1. rhombohedral BeGeSb₂ in R3m: GGA-PBE volume per atom 26.1 A^3/atom
2. tetragonal GeSiS₄ in I4̄, uniaxial strain ε = +3.6% along [110]: GGA-PBE volume per atom 24.8 A^3/atom
3. h-boron nitride in P6₃/mmc, uniaxial strain ε = +2% along [112̄0]: r²SCAN effective mass of electrons 0.55 m_0
4. tetragonal NiAu₂O₄ in I4₁/a, (001)-plane biaxial strain: -0.5%: GGA-PBE volume per atom 12.2 A^3/atom
5. rhombohedral TiCo in R3̄m: MEAM (force field) volume per atom 13.3 A^3/atom
6. In2O in Pn-3m, at 2 GPa: revTPSS N(E) within ~0.2 eV of EF 0.495 states/eV per atom
7. KLaNb2O6 in P4/mmm, +0.5% biaxial strain in the (100) plane: MACE-MPA-0 (machine-learned potential) volume per atom 13.6 A^3/atom
8. Cu2ZnCl6 in C2/m: PBE+D3(BJ) net spin moment 0.22 μB/atom
9. monoclinic OsFe₃B₄ in Pm, (001)-plane biaxial strain: +1%: GGA-PBE cell parameter a 4.142 angstrom, lattice parameter b 2.986 angstrom, c-axis length 5.608 angstrom, density 9.602 g/cm^3, avg. NN distance rNN 1.984 angstrom, d_min(Os–first shell) 2.195 angstrom
10. ferroelectric lithium metatantalate: r²SCAN calculated VBM–CBM gap 4.37 eV [lab value: band gap 4.7 eV]
11. cubic perovskite yttrium monoaluminate in Pm3̄m: r²SCAN cell parameter a 3.681 angstrom, density 5.456 g/cm^3, avg. NN distance rNN 1.993 angstrom, minimum Al–neighbor distance d_min 1.841 angstrom [lab value: YAlO3 (perovskite, Pnma): density 5.37 g/cm³ (single crystal)]
12. PtRuNi2Si4 in Pm, +0.8% biaxial strain in the (001) plane: GGA-PBE calculated VBM–CBM gap 0.00 eV
13. trigonal SnSi₄C in P3m1, (0001)-plane biaxial strain: -0.8%: r²SCAN lattice strain perpendicular to the (0001) planes 0.346 %
14. tetragonal Eu₂STe in P4/mmm, uniaxial strain ε = -2% along [001]: GGA-PBE net spin moment 3.49 μB/atom
15. hexagonal In₂SeS in P6̄m2: PBE0@PBE calculated VBM–CBM gap 1.93 eV
16. trigonal NiPbS₂ in P3̄m1: GGA-PBEsol density 7.537 g/cm^3, avg. NN distance rNN 2.501 angstrom, cell parameter a 3.461 angstrom, c-axis length 7.010 angstrom, ⟨dNN⟩ (Pb site, 8-fold coordination) 3.182 angstrom